{"compound": "Pd2Si", "space_group": "P-62m", "system": "-1% (10-10) biaxial strain", "method": "HISS", "density of states within about 0.2 eV of the Fermi level [states/eV per atom]": 0.152, "energy relative to the unstrained cell [meV/atom]": 1.663, "mean in-plane stress, positive in tension [GPa]": -2.058}